DFT results

Formula & Space group & Functional & Absorption of a small sphere in water (400 to 700 nm) [μm²/μm³] & Absorption of a small sphere in water (700 to 1350 nm) [μm²/μm³] \\
\hline
Y4PtAuSe2 & P2/m & r2SCAN+rVV10 & 22 & 12 \\